Computed values

formula; case; theory; remark; result
amorphous In-Ga-Zn-O (In:Ga:Zn = 5:1:6); "O atom (bonded to 2 In and 1 Zn; to 2 In and 2 Zn without the defect; 2.60 Å from the defect) at interstitial H (charge -1; as H on metal; nearest metals Zn at 1.6 Å, In at 2.0 Å, Zn at 2.4 Å, Zn at 2.6 Å and Zn at 3.2 Å)"; LAK on r2SCAN geometries; "such values missed their lab check; a learned potential made the glass; usually not the lowest form at this charge; includes a lasting rearrangement of the glass"; ¹⁷O C_Q 3.68 MHz
amorphous In-Ga-Zn-O (In:Ga:Zn = 3:1:1); O atom (bonded to 3 In at 2.05 to 2.09 Å), pristine, quenched model 5; r²SCAN; "such values missed their lab check; a learned potential made the glass"; "¹⁷O C_Q 4.86 MHz; quadrupolar asymmetry 0.52"